DFT results

Compound, Space group, System, Method, Remark, Result
ZrNb₂MoS₈, "Imm2, no. 44", "neutral vacant S site (site 4 of 4), 24-atom host supercell", rVV10, doubtful, total spin moment per cell 0.549 μ_B
Cu8SnGe, P422, -, rMS-RPBEl, doubtful: it includes the strain energy of another functional's geometry, Cu₄Ge–Cu₄Sn mixing energy (P4/nbm endmembers as reference) 19.32 meV per atom
FeAl₆, "Cmcm, no. 63", "Zr on the Al site (site 2 of 3), site fraction 1/24", DFT-PBEsol, -, ΔE_sub -0.37 eV
Hf₃Zr₃VBi₂, "P31m, no. 157", "neutral vanadium interstitial, 27-atom host supercell", DFT-r2SCAN, "doubtful: the average over energy may be far from the value at the Fermi level itself, and can even change the other way", density of states within about 0.4 eV of the Fermi energy 0.784 states/eV per atom
L10 NiFe, -, "Ge on the Fe site, site fraction 1/16", DFT-r2SCAN, -, ΔE_sub -0.13 eV
Ge3Si5, P-4m2, "Sn substituting for Si (next to 2 Ge and 2 Si), 1 in 20", DFT-HSE06, -, ΔE_sub 0.46 eV
TaNb2Mo5, I4/mmm, "(100) surface, 11.2 Å film", r2SCAN+SOC, -, density of states within about 0.2 eV of the Fermi energy 0.707 states/eV per atom
CaLaRh4In2, P-6m2, "(11-20) surface, 4.5 Å film", DFT-HSE06, -, density of states within about 0.2 eV of the Fermi energy 0.485 states/eV per atom
PtAl₄Ge, "P4/mmm, no. 123", "(101)-oriented surface, 10.3 Å thick film", DFT-PBEsol, -, surface formation energy 0.99 J/m²
CsRb₃Na₂As₂, "P3m1, no. 156", -, DFT-PBEsol, -, Voigt–Reuss–Hill shear modulus 8.26 GPa; Young's modulus (Voigt–Reuss–Hill average) 20.63 GPa; max. Γ phonon freq. (computed cell) 148.1 cm^-1; Rb₂NaAs–Cs₂NaAs mixing energy (P63/mmc endmembers as reference) 3.126 meV per atom; Hill-averaged Poisson ratio 0.248; polycrystalline P-wave velocity 2.705 km/s
AlB2-type TiB₂, "P6/mmm, no. 191", "Ir on the Ti site, site fraction 1/8", DFT (LDA), doubtful: it includes the strain energy of another functional's geometry, ΔE_sub 4.80 eV
Y2CuGe6, Amm2, -, DFT-r2SCAN, -, calculated E_gap 0.00 eV
fcc RuH, -, -, OFR2, -, density of states within about 0.2 eV of the Fermi energy 0.577 states/eV per atom; ⟨v_F⟩ 5.971 10⁵ m/s
Rh, -, "(001) film, about 9 Å thick, with Ni for the outermost Rh", DFT-PBEsol, -, mean nearest-neighbour (NN) spacing 2.537 Å; thickness d from the bottommost to the topmost atom 7.066 Å; separation between a replacement atom and the closest atom in the rest of the thin film 2.501 Å
BaIrRhP₂, "I4̄m2, no. 119", "(100)-oriented surface, 3.9 Å thick film", DFT-r2SCAN, -, mean nearest-neighbour (NN) spacing 2.442 Å; film thickness (nucleus to nucleus) 3.860 Å; minimum interatomic distance 2.224 Å
CuGe₄, "P3₁21, no. 152", -, optPBE-vdW, -, density of states within about 0.4 eV of the Fermi energy 0.413 states/eV per atom
2H-YCuO2, P63/mmc, "Ta substituting for Y, 1 in 8", DFT-r2SCAN, doubtful, total spin moment per cell 0.188 μ_B; max. atomic spin moment m_s 0.376 μ_B
Hf₃RhCo₂Al₃, -, "(101̄0)-cut slab, thickness t ≈ 12 Å (ordered-cell indices), Nb substitution at the outermost Hf sites", DFT-r2SCAN, -, density of states within about 0.2 eV of the Fermi energy 0.748 states/eV per atom
Ti₂InAl, "P4/mmm, no. 123", "(110)-oriented surface, 4.1 Å thick film", DFT-PBEsol, -, work function Φ 4.10 eV
In3Ga5Te4Se4, Pm, "neutral In-on-Ga antisite (next to 1 Ga and 3 Se), 32-atom cell", HSE06+D3(BJ), -, calculated maximum bandgap in the neighbourhood of the Fermi energy 1.228 eV; calculated electronic gap between occupied and empty levels 1.228 eV
Ba2Sr2Ca3, P-1, -, DFT-r2SCAN, -, cell volume per atom 52.1 Å³ per atom
Y4Mg6SiGe3, P1, -, DFT-r2SCAN, -, ΔE_f -0.54 eV/atom
Ir₂Pt, "Cmcm, no. 63", "Ni on the Pt site, site fraction 1/12", DFT-r2SCAN, -, density of states within about 0.4 eV of the Fermi energy 1.136 states/eV per atom
Zn3Cd2S3Se2, Immm, -, MACE-MPA-0 (machine-learned potential), -, cell volume per atom 19.4 Å³ per atom